First-principles data

formula  case  functional  remark  result
pristine ruthenium (0001) substrate  C atom (in C8H20N2Si; bonded to 2 H, N and C; one of 4 alike) of reacted SiH2(NEt2)2 (split into C8H20N2Si (on Ru) and 2 × H (on Ru)), coverage 0.63 per nm²  r²SCAN ΔSCF on r²SCAN+rVV10 geometries  its lab check passed, but had no case like this; other products may be lower  C 1s BE (vs. E<sub>F</sub>, one-point calibration to experiment) 285.21 eV
silanol-terminated SiO<sub>2</sub> (α-cristobalite, (101) face) with 4.9 single ≡Si–OH sites per nm²  C atom (bonded to 3 H and Al; C-Al 1.96 Å) of intact adsorbed AlMe2Cl, coverage 0.61 per nm²  PBEsol ΔSCF on r²SCAN+rVV10 geometries  its lab check passed, but had no case like this  C 1s XPS binding energy referred to the vacuum level of the surface before adsorption and calibrated to a single measured peak 289.08 eV
HfO<sub>2</sub>(-111) (monoclinic, hydroxylated, 2.3 terminal OH nm⁻² + 2.3 bridging OH nm⁻²)  C atom (bonded to 3 H and N; one of 2 alike) of intact adsorbed HNMe2, coverage 0.76 per nm²  r²SCAN ΔSCF on r²SCAN+rVV10 geometries  its lab check passed, but had no case like this  C 1s XPS binding energy referred to the vacuum level of the surface before adsorption and calibrated to a single measured peak 290.61 eV
OH-terminated amorphous Al<sub>2</sub>O<sub>3</sub> (7.2 OH nm⁻²)  C atom (bonded to 3 H and C; one of 2 alike) of intact adsorbed SiH3(NEt2), coverage 0.90 per nm²  HSE06 ΔSCF on r²SCAN+rVV10 geometries  its lab check passed, but had no case like this; one small patch, and a learned potential made the glass; the surface is metastable, as it has a lower form  C 1s XPS binding energy referred to the vacuum level of the surface before adsorption and calibrated to a single measured peak 290.23 eV
bare Mo(110)  C atom (bonded to 3 H and N; one of 8 alike) of intact adsorbed Hf(NMe2)4, coverage 0.89 per nm²  r²SCAN ΔSCF on r²SCAN+rVV10 geometries  its lab check passed, but had no case like this; the hole is probably overscreened in this small cell; a charge-transfer final state, so the main line may lie higher  C 1s BE (vs. E<sub>F</sub>, one-point calibration to experiment) 286.59 eV